First-principles data

bare Ir(111) surface, N atom (in C8H20N2Si; bonded to 2 C and Si) of reacted SiH2(NEt2)2 (split into C8H20N2Si (on Ir) and 2 × H (on Ir)), adsorption density 0.63 nm⁻² by r2SCAN ΔSCF on r2SCAN+rVV10 geometries (remark: not checked against measurements; other products may be lower) -> core-level N 1s binding-energy shift (relative to N bonded to 2 C and Si in gaseous SiH2(NEt2)2, after adding the adsorbate-free surface's work function) 0.04 eV, initial-state part of the N 1s shift (relative to N bonded to 2 C and Si in gaseous SiH2(NEt2)2, after adding the adsorbate-free surface's work function) 2.18 eV, final-state (screening) part of the N 1s shift (relative to N bonded to 2 C and Si in gaseous SiH2(NEt2)2, after adding the adsorbate-free surface's work function) -2.14 eV